When Ba2SeH2 [No. 164] is calculated with r2SCAN+D4, the ΔH_f is -1.3 eV/atom. We ran HSE06 hybrid DFT on In2AlGaSbAs3 [Cm] and found that its ΔH_f is -0.4 eV/atom. When In2SbSe [No. 123] is calculated with HSE06 hybrid DFT, the ΔH_f is -0.3 eV/atom. We ran HSE06 hybrid DFT on Tl3In5S4 [P3m1] and found that its ΔH_f is -0.3 eV/atom. When Ni3IrLu2 [No. 166] is calculated with DFT-LDA (remark: doubtful: it includes the strain energy of another functional's geometry), the ΔH_f is -0.6 eV/atom. We ran RPA@r2SCAN on zinc-blende BN and found that its ΔH_f is -1.3 eV/atom. Experiment gives it a formation enthalpy of -266.1 kJ/mol (cubic (c-BN), 298 K). When NaAlHfPbO6 [R3] is calculated with r2SCAN+rVV10, the ΔH_f is -2.5 eV/atom. When MoTa2W3 [Cmm2] is calculated with HSE06 hybrid DFT, the ΔH_f is 0.0 eV/atom.